First-principles data

The reaction Ga* + 3 F* + 2 SiBr4(g) → GaFBr2(g) + 2 SiFBr3(g) at the added Ga atom (originally bonded to 6 F) on GaF₃(011̄2) + 1 GaF₃ unit (2.01 nm² surface cell) was studied in ωB97M-V//r2SCAN+rVV10 (remark: r2SCAN+rVV10 missed its lab check on which materials etch), where its overall reaction energy per atom removed equals 0.63 eV. Within HSE06-D3(BJ)//r2SCAN+rVV10, the reaction Sr* + 2 F* + PEt3(g) → Sr vacancy + SrF2(PEt3)(g) at a top Sr atom (originally bonded to 7 F) on SrF₂ (111) (1.29 nm² surface cell) (remark: not checked against measurements) is found to have an overall reaction energy per atom removed of 5.76 eV. The reaction Pd* + 2 Cl* + 2 CF3COOH(g) → Pd vacancy + Pd(CF3COO)2(g) + 2 HCl(g) at a top Pd atom (originally bonded to 4 Cl) on (110)-oriented α-PdCl₂ (1.55 nm² surface cell) was studied in HSE06-D3(BJ)//r2SCAN+rVV10 (remark: r2SCAN+rVV10 missed its lab check on which materials etch), where its overall reaction energy per atom removed equals 5.43 eV. Within rev-vdW-DF2//r2SCAN+rVV10, the reaction In* + 3 F* + 2 Si(CH3)3(OCH3)(g) → In vacancy + InF(OCH3)2(g) + 2 SiF(CH3)3(g) at a top In atom (originally bonded to 3 O and 3 F) on fluorinated bixbyite In₂O₃(111) with 3.4 F/nm² (1.78 nm² surface cell) (remark: r2SCAN+rVV10 missed its lab check on which materials etch) is found to have an overall reaction energy per atom removed of 5.06 eV. Within r2SCAN+rVV10, the reaction Sn* + 4 F* + 2 Hdmae(g) → Sn vacancy + SnF2(dmae)2(g) + 2 HF(g) (dmae = 2-dimethylaminoethoxide) at a top Sn atom (originally bonded to 6 F) on SnF4(001) (1.65 nm² cell) (remark: this method missed its lab check on which materials etch) is found to have an overall reaction energy per atom removed of 3.21 eV. The reaction Al* + 3 F* + 3 SiCl4(g) → Al vacancy + AlCl3(g) + 3 SiFCl3(g) at a top Al atom (originally bonded to 6 F) on α-AlF₃(011̄2), six-coordinated site (1.92 nm² surface cell) was studied in rev-vdW-DF2//r2SCAN+rVV10 (remark: r2SCAN+rVV10 missed its lab check on which materials etch), where its overall reaction energy per atom removed equals 4.10 eV. Within RPBE//r2SCAN+rVV10, the reaction Al* + 3 F* + CH3COOH(g) → Al vacancy + AlF2(CH3COO)(g) + HF(g) at a top Al atom (originally bonded to 3 F and 3 O) on fluorinated α-Al₂O₃(0001) with 10.2 F/nm² (restructured surface, 1.37 nm² supercell) (remark: r2SCAN+rVV10 missed its lab check on which materials etch; the surface has many rebuilt forms, and lower ones may exist) is found to have an overall reaction energy per atom removed of 2.47 eV. Within RPBE//r2SCAN+rVV10, the reaction Sc* + 3 F* + iPrOH(g) → Sc vacancy + ScF2(OiPr)(g) + HF(g) at a top Sc atom (originally bonded to 5 F) on ScF₃(100) at its fivefold site (1.62 nm² surface cell) (remark: r2SCAN+rVV10 missed its lab check on which materials etch; includes a rearrangement of the surface; the vacancy's form may be peculiar to r2SCAN+rVV10) is found to have an overall reaction energy per atom removed of 5.17 eV. Within RPBE//r2SCAN+rVV10, the reaction Co* + 2 Cl* + NH3(g) → CoCl2(NH3)(g) at the added Co atom (originally bonded to 4 Cl) on CoCl₂(101̄4) + 1 CoCl₂ unit (1.49 nm² surface cell) (remark: not checked against measurements; its electronic state is in doubt) is found to have an overall reaction energy per atom removed of -0.56 eV. The reaction Sn* + 4 CF3COOH(g) → Sn vacancy holding 4 H + Sn(CF3COO)4(g) at a top Sn atom (originally bonded to 5 O) on bare rutile-phase SnO₂(110) slab (1.29 nm² surface cell) was studied in RPBE//r2SCAN+rVV10 (remark: r2SCAN+rVV10 missed its lab check on which materials etch; sensitive to the slab's thickness), where its overall reaction energy per atom removed equals -0.99 eV. The etch reaction AgCl(s) + HI(g) → AgI(g) + HCl(g) of periodic bulk crystal of AgCl in Fm-3m was studied in RPBE//r2SCAN+rVV10 (remark: only r2SCAN+rVV10 has a lab check's verdict), where its overall reaction energy per atom removed equals 0.45 eV. The etch reaction MnCl2(s) + 2 H2O(g) → Mn(OH)2(g) + 2 HCl(g) of periodic bulk crystal of MnCl₂ in R-3m was studied in r2SCAN+rVV10, where its overall reaction energy per atom removed equals 4.08 eV.